Calculated properties

Crystal  Space group  System  Theory  Atomic volume [Å3/atom]
InAl2GaAsBi3  Pm, monoclinic  P = 2 GPa  Hartree-Fock  31
Nb2Si  I4/mcm  -  PET-MAD-S 1.6 (machine-learned potential)  16
Sc2ZnAl3  R-3m, rhombohedral  +0.75% equibiaxial strain in (0001)  r2SCAN  18
CsSnCl2Br  Cm, monoclinic  -  PBEsol+D3  34